Formula	Space group	Case	Theory	Remark	Result
Ba3Cu2O6	I4/mmm, No. 139	-	vdW-DF-cx	-	density of states N(E) averaged over approximately E_F ± 0.4 eV 0.742 states/eV per atom
zirconium triselenide (ZrSe3)	P2_1/m, No. 11	Sn incorporated on the Se sublattice (site 2 of 3), 1-in-24 replacement	rVV10	-	density of states N(E) averaged over approximately E_F ± 0.4 eV 0.141 states/eV per atom
VCrFe2	F-43m, No. 216	Mo incorporated on the Cr sublattice, 1-in-8 replacement	DFT-r2SCAN	doubtful	density of states N(E) averaged over approximately E_F ± 0.4 eV 0.904 states/eV per atom; spin polarisation near the Fermi level 44.71 %; net μ_spin per cell 27.73 μB; max. atomic spin moment m_s 2.218 μB
Mo3MnRu2	P4/mmm, No. 123	-	r²SCAN+rVV10	-	density of states N(E) averaged over approximately E_F ± 0.4 eV 0.843 states/eV per atom; spin polarisation near the Fermi level 0.29 %; max. atomic spin moment m_s 3.427 μB
Hf2CSb	P63/mmc	-	HISS	-	density of states N(E) averaged over approximately E_F ± 0.4 eV 0.356 states/eV per atom
CaAg4P2	Cmmm	Si substituting for P, 12.5% Si	DFT-PBEsol	-	density of states N(E) averaged over approximately E_F ± 0.4 eV 0.242 states/eV per atom
Sc5Si6	P2/m, No. 10	-	HISS	-	density of states N(E) averaged over approximately E_F ± 0.4 eV 0.312 states/eV per atom
Sc6Bi2SbSe3	C2/m, No. 12	-	WC	-	density of states N(E) averaged over approximately E_F ± 0.4 eV 0.519 states/eV per atom
AgAuSn8	C222, No. 21	-	DFT-r2SCAN	-	density of states N(E) averaged over approximately E_F ± 0.4 eV 0.400 states/eV per atom; energy of mixing ΔE_mix (reference states: AuSn4 and AgSn4, both in space group Ccce) 0.614 meV atom⁻¹
Ca2In8Sn	Cmmm	Sc substituting for Ca, 1 in 6	r²SCAN+SOC	-	density of states N(E) averaged over approximately E_F ± 0.4 eV 0.466 states/eV per atom
TaNbIn	I4mm, No. 107	-	DFT-r2SCAN	-	density of states N(E) averaged over approximately E_F ± 0.4 eV 0.736 states/eV per atom
Mg3La3AuIn2	P31m, No. 157	Hg incorporated on the In sublattice, 1-in-12 replacement	DFT-HSE06	-	density of states N(E) averaged over approximately E_F ± 0.4 eV 0.694 states/eV per atom
Cu2Zn3	Fdd2, No. 43	neutral interstitial C, 30 atoms per supercell	DFT (LDA)	-	density of states N(E) averaged over approximately E_F ± 0.4 eV 0.220 states/eV per atom
BaIr2Sn2	Cmme, No. 67	-	SG4	-	density of states N(E) averaged over approximately E_F ± 0.4 eV 0.577 states/eV per atom
Pd3Cu2In	C2/m, No. 12	Cd incorporated on the In sublattice, 1-in-6 replacement	DFT-HSE06	-	density of states N(E) averaged over approximately E_F ± 0.4 eV 0.219 states/eV per atom
Pd2Cu3	C2/m, No. 12	-	AM05	-	density of states N(E) averaged over approximately E_F ± 0.4 eV 0.414 states/eV per atom